Calculations on the (100) surface of FeCo3Ni2 in C2/m (10.4 Å film) with HSE06 yield a calculated bandgap of 0.00 eV.
Calculations on a Pb-for-Sb substitution (PbSb) in Hf₆IrSb₂ in P31m, no. 157 (sublattice concentration 1/6) with TM yield a density of states within about 0.4 eV of the Fermi energy of 0.680 states/eV per atom.
With PBEsol, we obtain for the (112̄0) Ag₅Al surface in P3̄m1, no. 164 (d_slab = 8.7 Å) (remark: doubtful) a density of states within about 0.2 eV of the Fermi energy of 0.372 states/eV per atom.
With MS1, we obtain for a Ga-for-Ti substitution (GaTi) in Ti₂C in I4₁/amd, no. 141 (sublattice concentration 1/16) (remark: doubtful: it includes the strain energy of another functional's geometry) a substitutional energy of 2.11 eV.
With r2SCAN, we obtain for VB in Pnma, no. 62 a density of states within about 0.2 eV of the Fermi energy of 0.261 states/eV per atom.
Calculations on a neutral Rh vacancy in BaPdRhGe2 in I-4m2 (25-atom cell) with PBEsol yield a density of states within about 0.4 eV of the Fermi energy of 0.496 states/eV per atom.
With PBEsol, we obtain for a neutral Te vacancy defect (VTe) (site 3 of 8) in ordered HgS₀.₁Se₀.₁Te₀.₈ in P1, no. 1 (40-atom cell, chemical potentials of the pure elements) a formation energy of 1.40 eV.
With PET-OMAD-S (machine-learned potential), we obtain for Zr₆GaBi₂ in P6̄2m, no. 189 a volume of 22.1 Å^3/atom.